InGaP2 (P3m1), P3m1 order with 12% unlike pairs
functional: WC
remark: doubtful: it includes the strain energy of another functional's geometry
relative energy taking the P3m1 atomic ordering with 25% unlike-species pairs as zero: -0.219 meV/atom

ordered Sn0.5Si0.5C (P3m1), P3m1 order with 38% unlike pairs
functional: PBE+D3
remark: doubtful: it includes the strain energy of another functional's geometry
relative energy taking the P3m1 atomic ordering with 25% unlike-species pairs as zero: -8.540 meV/atom

1T-PtSSe, P3m1 order with 50% unlike pairs
functional: r²SCAN+D3(BJ)
remark: doubtful: it includes the strain energy of another functional's geometry
relative energy taking the P3m1 atomic ordering with 25% unlike-species pairs as zero: -4.940 meV/atom

ordered In0.5Al0.5N (P3m1), P3m1 order with 50% unlike pairs
functional: PET-OMat-S (machine-learned potential)
relative energy taking the P3m1 atomic ordering with 25% unlike-species pairs as zero: 0.332 meV/atom

ordered In0.5Ga0.5N (P3m1), P3m1 order with 38% unlike pairs
functional: GFN1-xTB (tight binding)
relative energy taking the P3m1 atomic ordering with 25% unlike-species pairs as zero: -1.896 meV/atom

HfSSe (P-3m1), P-3m1 order with 38% unlike pairs
functional: MACE-MPA-0+D3(BJ) (machine-learned potential)
relative energy taking the P3m1 atomic ordering with 25% unlike-species pairs as zero: -8.134 meV/atom

ordered Cd0.5Zn0.5S (P3m1), P3m1 order with 12% unlike pairs
functional: DFT-PBE
relative energy taking the P3m1 atomic ordering with 25% unlike-species pairs as zero: -0.124 meV/atom

MgCuO2 (P-6m2), P3m1 order with 50% unlike pairs
functional: DFT-r2SCAN
remark: doubtful: it includes the strain energy of another functional's geometry
relative energy taking the P3m1 atomic ordering with 25% unlike-species pairs as zero: -82.00 meV/atom